r2SCAN+SOC predicts that Hf3ZrV4C6N2 (space group Pm, #6) (remark: doubtful: it includes the strain energy of another functional's geometry) has an E_f of -1.0 eV atom⁻¹.
GAM gives NaLi3B4C4 (space group P-6m2, #187) a calculated VBM–CBM gap of 0.0 eV.
AM05 predicts that HfMoSi (space group Pnma, #62) has a density of states within about 0.4 eV of the Fermi energy of 0.455 states/eV per atom.
HSE06 predicts that the (11-20) surface of RbZnP (space group P-6m2) (6.1 Å film) has a calculated lowest direct band-gap energy E_dir of 1.753 eV.
HSE06 predicts that a Mg3Ir2PtIn3(10-10) slab (space group P-62m, #189) (6.6 Å film) has a calculated VBM–CBM gap of 0.0 eV.
HSE06+D3(BJ) gives a sheet of BSe (space group R-3m) (4 layers) a valence band maximum below the vacuum level of 5.5 eV.
HSE06 gives FePd2Ni5 (space group Pbam, #55) a largest on-site spin moment of 3.555 μ_B.
r2SCAN gives a Fe-for-Cu substitution in Cu3Au-type PdCu3 (1 in 24) a lattice parameter a of 3.676 Å, a ⟨d_NN⟩ (dopant site, 12-fold coordination) of 2.604 Å and a change in average atomic volume of 0.281 %.